Formula, Symmetry, Method, Formation enthalpy [eV per atom], observed
Li2NiGe2, P4/mbm, r²SCAN, -0.27, -
CaCu4In, F-43m, r²SCAN, -0.18, -
Ca2FeCoB2, P-4m2, r²SCAN, -0.22, -
BaPb, Cmcm, r²SCAN, -0.79, formation enthalpy -150 kJ/mol
ZrTi2H4, Fd-3m, r²SCAN, -0.53, -
SmCr4Al8, I4/mmm, r²SCAN, -0.31, -
Ca2FeIrO6, P2_1/c, r²SCANh, -2.12, -
ZrNiGe, Pnma, r²SCAN, -0.82, -
KCaCl3 (potassium calcium trichloride), Pm-3m, r²SCAN+rVV10, -2.57, "KCaCl3 (orthorhombic, Pnma): formation enthalpy -1244.3 kJ/mol (298 K)"
Mg8V5O16, P1, r²SCAN+U, -2.78, -
cubic antiperovskite Ca3GeO, -, r²SCAN, -1.74, -
Sr2FeN2, C2/m, r²SCAN, -0.74, -
Co3(AsO4)2 (cobaltous arsenate), P2_1/c, r²SCAN+U, -1.43, Co3(AsO4)2 (phase not stated): formation enthalpy -1864.3 kJ/mol (298.15 K)
Sc3Rh4Cd, R-3m, r²SCAN, -0.91, -
KAg2Cl3, Immm, r²SCAN+rVV10, -1.18, -
RbMg4Sn3, P4/mmm, r²SCAN, -0.27, -